Crystal  Symmetry  System  Theory  Remark  Energy of formation [eV]
Ti2SiGe  Pmmm  neutral Ti vacancy (site 1 of 2), under -1.2% of biaxial strain in the (100) plane (on the ordered crystal's own axes), 32-atom cell, from the pure elements  PBE  -  1.5
TiSiN2O  Cc  neutral N vacancy (next to 2 Si and 1 Ti), 30-atom cell, from the pure elements  vdW-DF-C09  doubtful: it includes the strain energy of another functional's geometry  4.6
lanthanum aluminum germanide  I4_1md, No. 109  neutral germanium antisite on the aluminum site (GeAl), supercell size: 30 atoms, reference: pure elements  MACE-MPA-0 (machine-learned potential)  -  0.1
CoNiSi4  Imma, No. 74  neutral cobalt antisite on the nickel site (CoNi) (site 1 of 2), supercell size: 24 atoms, reference: pure elements  PBE  -  -0.2
ordered Hg0.8Zn0.2Te  Cm, No. 8  neutral tellurium vacancy (VTe) (site 4 of 5), supercell size: 30 atoms, reference: pure elements  PET-MAD-S 1.6+D3(BJ) (machine-learned potential)  -  2.2
ordered LiZnAs0.75P0.25  P-43m, No. 215  neutral lithium antisite on the zinc site (LiZn), supercell size: 24 atoms, reference: pure elements  LDA  doubtful: it includes the strain energy of another functional's geometry  -0.2
ordered Zr0.5Ti0.5SSe  P-3m1, No. 164  neutral sulfur antisite on the selenium site (SSe), supercell size: 24 atoms, reference: pure elements  PBE+D3(BJ)  -  -0.6
WSiC2  P3m1, No. 156  neutral tungsten vacancy (VW), supercell size: 36 atoms, reference: pure elements  MS2  doubtful: it includes the strain energy of another functional's geometry  2.6
NbMoGe4  Pmc2_1, No. 26  neutral niobium self-interstitial (Nb_i), supercell size: 24 atoms, reference: pure elements  PBEsol  -  3.6
CoCuAl4  P4/mmm, No. 123  neutral copper vacancy (VCu), supercell size: 24 atoms, reference: pure elements  MACE-MPA-0 (machine-learned potential)  -  0.6
lead(II) telluride  I4/mmm, No. 139  neutral lead vacancy (VPb), 32-atom supercell at +1% equibiaxial strain parallel to (001), Pb-rich growth conditions  MACE-MPA-0 (machine-learned potential)  -  1.6
Ti3HfCN3  R3m, No. 160  neutral hafnium vacancy (VHf), biaxially strained by +4.5% in the (0001) plane, supercell of 32 atoms, pure-element chemical potentials  PBEsol  -  3.9
MoRu  P-6m2, No. 187  neutral ruthenium vacancy (VRu), Ru-rich limit, 36-atom supercell  PBE  -  2.8
K3TaO8  I-42m, No. 121  neutral potassium vacancy (VK) (4-fold site), supercell size: 24 atoms, reference: pure elements  PBEsol  -  4.0
ruthenium monoaluminide  P4/mmm, No. 123  neutral ruthenium vacancy (VRu), 32-atom supercell at -2.4% equibiaxial strain parallel to (001), Al-rich growth conditions  AM05  doubtful: it includes the strain energy of another functional's geometry  0.5
dimagnesium silicate  Fd-3m, No. 227  neutral magnesium vacancy (VMg), supercell size: 56 atoms, reference: pure elements  PBE  -  7.9
Pb2TiSnO6  Amm2, No. 38  neutral oxygen vacancy (VO) (next to 2 Ti), supercell size: 30 atoms, reference: pure elements  PBE  -  4.5
NaSrAs  P-62m, No. 189  neutral strontium vacancy (VSr), supercell size: 27 atoms, reference: pure elements  PBEsol  -  3.8
HfPtS4  C2/m  neutral Hf vacancy, 36-atom cell, from the pure elements  r2SCAN+D3(BJ)  -  7.8
InAlO3  R32, No. 155  neutral indium vacancy (VIn), supercell size: 40 atoms, reference: pure elements  SevenNet-0 (machine-learned potential)  -  6.6
kesterite CZGSe  -  neutral copper antisite on the germanium site (CuGe), supercell size: 32 atoms, reference: pure elements  LDA  -  0.8
InGa3Al2P6  R3, No. 146  neutral gallium antisite on the phosphorus site (GaP) (site 3 of 4), supercell size: 24 atoms, reference: pure elements  PBEsol  -  2.6
ZrTaC2  P4/mmm, No. 123  neutral carbon vacancy (VC) (next to 2 Ta and 4 Zr), supercell size: 32 atoms, reference: pure elements  PBE  -  0.9
Ti3MoAl8  Imm2, No. 44  neutral aluminum vacancy (VAl) (site 1 of 8), supercell size: 24 atoms, reference: pure elements  PBEsol  -  2.0